Crystal; Symmetry; System; Theory; Remark; Defect formation enthalpy ΔH_f [eV]
Mg8Pt2Bi3; Cmmm; neutral Mg-on-Pt antisite, 26-atom cell, from the pure elements; DFT-PBEsol; -; 3.1
rhombohedral Cd5HgTe6; R3, no. 146; neutral Cd monovacancy (VCd) (site 1 of 3), 24-atom cell, μ_i = μ_i(pure element); DFT-HSE06; doubtful: it includes the strain energy of another functional's geometry; 3.4
K2N2O5; P1; neutral K vacancy (6-fold site), 54-atom cell, from the pure elements; DFT (LDA); doubtful: it includes the strain energy of another functional's geometry; 4.4
tetragonal NbSc2Zn; P4/mmm, no. 123; neutral antisite Nb on the Sc sublattice (NbSc), 32-atom cell, μ_i = μ_i(pure element); DFT-PBEsol; -; 0.6